Calculations on D019 Mg3Cd with r2SCAN yield a density of 3.62 g/cm³, an energy above competing phases of -12 meV/atom, a cohesive energy of 1.64 eV/atom and a states at Fermi level of 0.28 per eV per atom.

Calculations on LiZnSb (F-43m) with r2SCAN yield a density of 5.28 g/cm³, an energy above competing phases of -48 meV/atom and a cohesive energy of 2.32 eV/atom. In the lab, LiZnSb (GaGeLi type, P63mc) shows a density of 5.222 g/cm³.

With r2SCAN, we obtain for Nb4FeGe (niobium iron germanide) (P4/mcc, No. 124) a density of 8.37 g/cm³, an energy above competing phases of 92 meV/atom, a cohesive energy of 5.89 eV/atom and a states at Fermi level of 0.80 per eV per atom.

Calculations on Rb2AgTaS4 (rubidium silver tantalum sulfide) (Fddd, No. 70) with r²SCAN+rVV10 yield a density of 4.21 g/cm³, an energy above competing phases of -10 meV/atom and a cohesive energy of 4.39 eV/atom.

With r2SCAN, we obtain for SmPt2Si2 (samarium platinum silicide) (P4/nmm, No. 129) a density of 11.33 g/cm³, an energy above competing phases of -85 meV/atom and a states at Fermi level of 0.45 per eV per atom.

With r²SCAN+rVV10, we obtain for Tl2HgSiSe4 (I-42m, No. 121) a density of 7.39 g/cm³, an energy above competing phases of -1 meV/atom and a cohesive energy of 3.11 eV/atom. When it is measured, the density is 7.39 g/cm³ (tetragonal, X-ray density).

With r²SCAN+rVV10, we obtain for Hg3ZnTe4 (mercury zinc telluride) (P-43m, No. 215) a density of 7.42 g/cm³, an energy above competing phases of 7 meV/atom and a cohesive energy of 1.99 eV/atom.

Calculations on KAg2TaSe4 (potassium silver tantalum selenide) (Ama2, No. 40) with r²SCAN+rVV10 yield a density of 5.35 g/cm³, an energy above competing phases of 17 meV/atom and a cohesive energy of 4.03 eV/atom.